Simulation summary

We ran PBEsol on tungstic oxide (P21/c) and found that its lattice constant a is 5.343 Å, its cell parameter along the c axis is 7.716 Å and its conventional-cell β is 90.41 °.
When Sr_Ba in BaTaO3 (Pm-3m) (substitution level 1/8) is calculated with PBE, the lattice constant a is 4.121 Å, the mean dopant-site bond length (CN = 12) is 2.884 Å and the change in average atomic volume is -0.580 %.
We ran PBEsol on a film with its surfaces parallel to the (11-20) planes of ZrWC2 (slab thickness of about 9 Å, surface indexed in the ordered cell) and found that its lattice constant a is 5.364 Å, its lattice parameter b is 5.391 Å, its average nearest-neighbor distance is 2.133 Å and its vertical height h between the lowest and highest atoms is 7.960 Å.
We ran r²SCAN on LiLu2Pt (Fm-3m) and found that its lattice constant a is 6.854 Å, its ρ is 11.39 g/cm3, its average nearest-neighbor distance is 2.968 Å and its shortest nearest-neighbor distance is 2.968 Å.
We ran r²SCAN on As_S in cuprous sulfide (Cmcm) (substitution level 1/8) and found that its lattice constant a is 3.880 Å, its lattice parameter b is 7.017 Å, its cell parameter along the c axis is 7.198 Å, its mean dopant-site bond length (CN = 5) is 2.318 Å and its change in average atomic volume is 0.702 %.
When InGa2Al3P6 (Cm) is calculated with PBEsol, the lattice constant a is 6.768 Å, the lattice parameter b is 11.73 Å and the cell parameter along the c axis is 6.758 Å.
When B_C in Nb2CAs MAX phase (12.5% B-doped) is calculated with r²SCAN, the lattice constant a is 3.349 Å, the cell parameter along the c axis is 11.89 Å, the mean dopant-site bond length (CN = 6) is 2.271 Å and the change in average atomic volume is 0.425 %.
We ran PBE+D3(BJ) on Ta_Hf in HfSSe (P3m1) (substitution level 1/9) and found that its lattice constant a is 3.618 Å, its cell parameter along the c axis is 5.932 Å, its mean dopant-site bond length (CN = 6) is 2.542 Å and its change in average atomic volume is -2.005 %.
We ran PBEsol on Sb_Ta in a sheet of tantalum(IV) sulfide (substitution level 1/12) and found that its lattice constant a is 3.380 Å, its vertical height h between the lowest and highest atoms is 3.121 Å, its mean dopant-site bond length (CN = 6) is 2.520 Å and its areal strain based on area per atom is 3.004 %.
We ran PBE on Ge_Ga in InGaSe3 (R3c) (12.5% Ge-doped) and found that its lattice constant a is 6.813 Å, its cell parameter along the c axis is 18.40 Å, its mean dopant-site bond length (CN = 6) is 2.725 Å and its change in average atomic volume is 0.541 %.
We ran PBEsol on W2Mo3 (C2/m) and found that its lattice constant a is 9.930 Å, its lattice parameter b is 3.136 Å and its cell parameter along the c axis is 7.022 Å.
When Hg substituting for Ag (9-fold site) in RbAg4In6 (P-6m2) (25% Hg) is calculated with r²SCAN, the lattice constant a is 8.340 Å, the cell parameter along the c axis is 4.598 Å, the mean dopant-site bond length (CN = 9) is 3.015 Å and the change in average atomic volume is 3.648 %.
We ran r²SCAN on I_Te in rhodium ditelluride (Pa-3) (substitution level 1/16) and found that its lattice constant a is 6.520 Å, its mean dopant-site bond length (CN = 4) is 2.881 Å and its change in average atomic volume is 0.823 %.
When GeSi11 (P3m1) is calculated with LDA, the lattice constant a is 3.823 Å and the cell parameter along the c axis is 18.95 Å.
In experiments on Co3O4 (Fd-3m), a = 8.084 Å (cubic). We ran PBEsol on cubic tricobalt tetraoxide and found that its lattice constant a is 7.975 Å.
When Cd substituting for In (site 1 of 2) in MgIn3 (I4/mmm) (1 in 27) is calculated with PBE, the lattice constant a is 4.595 Å, the cell parameter along the c axis is 9.592 Å, the mean dopant-site bond length (CN = 12) is 3.266 Å and the change in average atomic volume is -0.349 %.
When Ge_C (next to 1 C) in Si3C5 (P-43m) (substitution level 1/40) is calculated with PBEsol, the lattice constant a is 4.213 Å, the d_avg (doped site to nearest atom) is 1.921 Å and the change in average atomic volume is 2.523 %.
We ran PBEsol on Zr substituting for Al in ScAlO3 (R3c) (12.5% Zr) and found that its lattice constant a is 5.124 Å, its cell parameter along the c axis is 13.36 Å, its mean dopant-site bond length (CN = 6) is 2.095 Å and its change in average atomic volume is 3.733 %.
As measured, GeTe (rhombohedral, low-temperature, R3m) has a density of 6.29 g/cm³ (x-ray density). When germanium monotelluride (Ibam) is calculated with rev-vdW-DF2, the lattice constant a is 10.51 Å, the lattice parameter b is 13.50 Å, the cell parameter along the c axis is 4.053 Å, the ρ is 4.625 g/cm3, the average nearest-neighbor distance is 2.780 Å and the avg. interlayer spacing is 6.751 Å.
When Ti2HfCN2 (P-3m1) is calculated with r²SCAN, the lattice constant a is 3.115 Å and the cell parameter along the c axis is 7.517 Å.
When Cl substituting for O (site 2 of 3) in Mg3Zn2HgO6 (C2) (1 in 18) is calculated with PBEsol, the lattice constant a is 10.42 Å, the lattice parameter b is 4.747 Å, the cell parameter along the c axis is 6.624 Å, the mean dopant-site bond length (CN = 3) is 2.416 Å and the change in average atomic volume is 3.595 %.
When a film with its surfaces parallel to the (10-10) planes of Sc2Pb (~9 Å thick) is calculated with PBE, the lattice constant a is 5.124 Å, the lattice parameter b is 6.248 Å, the average nearest-neighbor distance is 3.006 Å and the vertical height h between the lowest and highest atoms is 7.451 Å.
We ran r²SCAN+D3(BJ) on Sc_Hf (next to 4 S and 2 Se) in Hf3ZrS5Se3 (Cm) (substitution level 1/6) and found that its lattice constant a is 24.55 Å, its lattice parameter b is 3.687 Å, its cell parameter along the c axis is 6.390 Å, its mean dopant-site bond length (CN = 6) is 2.607 Å and its change in average atomic volume is -1.218 %.
We ran PBEsol on a 2D form of germanium monoselenide and found that its lattice constant a is 3.945 Å, its lattice parameter b is 4.045 Å and its vertical height h between the lowest and highest atoms is 2.649 Å.